Simulation summary

compound, system, method, ¹¹B quadrupolar coupling constant CQ [MHz], site spin magnetisation (Voronoi-cell integration) [electrons]
hexagonal BN, "B_N-Al_B complex, at the measured lattice, charge -1, spin 1/2, about Cs symmetry, nucleus: B with 2 N at 1.46 Å and 1 B at 1.62 Å, 1.62 Å from the atom with the most spin, mean of 2 alike", r2SCAN on HSE06 geometries, 4.32, 0.041